Computed values

- Cu2InGaO4 [P-3m1]: MACE-MPA-0 (machine-learned potential) bulk modulus 129 GPa
- ZrSiC2 [P63mc, no. 186], +1% equibiaxial strain in (0001): DFT (PBEsol) (remark: without LO-TO splitting) highest zone-center phonon 795 cm⁻¹
- TiAgPt2 [P4/mmm]: PET-OMat-S (machine-learned potential) volume 16 Å³ per atom
- HfZr2VO8 [Pmm2, no. 25]: HSE06 hybrid DFT largest spin moment on one atom 0.876 μB